First-principles data

At the G0W0 with spin-orbit coupling level, orthorhombic Sb(TeO3)Cl [Pnma] shows a computed band gap of 5.14 eV.
According to DD-RSH-CAM with spin-orbit coupling, wurtsalt ZnZrN2 [P3m1] has a computed band gap of 3.38 eV.
At the r²SCAN level, monoclinic intermetallic La2NiZn [P21/m] shows a computed band gap of 0.00 eV.
At the an optimally tuned hybrid with spin-orbit coupling level, tetragonal Zn4O3Se [I-42m] shows a computed band gap of 2.69 eV.
At the HSE level, tetragonal ZnBeGe2N4 [I-4] shows a computed band gap of 3.86 eV.
At the HSE level, Cd5OS4 [I-4] shows a computed band gap of 1.75 eV.
At the HSE level, tetragonal SnGe2Si [I-42d] shows a computed band gap of 0.96 eV.
According to HSE, double perovskite Ba2HoNbO6 (remark: 4f levels left out) has a computed band gap of 4.49 eV.